Simulation summary

| crystal | symmetry | method | remark | magnetization M [μB/atom] |
|---|---|---|---|---|
| monoclinic KNiAl2(PO4)3·2H2O | C2/c, No. 15 | r2SCAN+U | the magnetic order is undecided | 0.08 |
| HfTi2O6 | P21/c | r2SCAN+rVV10 | - | 0.00 |
| trigonal Al2HfS5 | P-3m1, No. 164 | r2SCAN+rVV10 | - | 0.00 |
| tetragonal Cr2Th3N6 | I4/mmm, No. 139 | r2SCAN meta-GGA | - | 0.00 |
| orthorhombic V3In2Sn5 | Cmce, No. 64 | r2SCAN meta-GGA | - | 0.00 |
| hexagonal BaPd3Si5 | P6_3mc, No. 186 | r2SCAN meta-GGA | - | 0.00 |
| Ba2GeO3 | P21/c | r2SCAN meta-GGA | - | 0.00 |
| IrAsS3 | P2/m | r2SCAN+rVV10 | - | 0.00 |
| tetragonal TiMn2Rh | P4mm, No. 99 | r2SCAN meta-GGA | - | 0.01 |
| orthorhombic BaMnTaN3 | Pna2_1, No. 33 | r2SCAN meta-GGA | - | 0.00 |
| tetragonal Pb3TiO4 | I4/mcm, No. 140 | r2SCAN+U+rVV10 | - | 0.00 |
| monoclinic SrCoSb2S5 | P2_1/c, No. 14 | r2SCAN meta-GGA | - | 0.00 |